Sr<sub>2</sub>Zn<sub>3</sub>P<sub>2</sub>O<sub>14</sub>Te<sub>2</sub> (space group P2<sub>1</sub>/c, No. 14) | r2SCAN | r2SCAN-calculated gap in the absence of spin-orbit effects 4.42 eV
InAu<sub>4</sub>Pd<sub>4</sub> (space group I4/mmm, No. 139) | r2SCAN | ε<sub>2</sub>^inter(3 eV) 10 | ε<sub>2</sub>^inter(5 eV) 5.4